We ran HSE06 hybrid DFT on ordered Ba0.5Sr0.5C2 (C2/m) ((2,2) superlattice) and found that its computed band gap E_g is 3.47 eV.
When B2 VRu is calculated with r2SCAN meta-GGA, the density of states within about 0.4 eV of the Fermi energy is 1.522 states/eV per atom.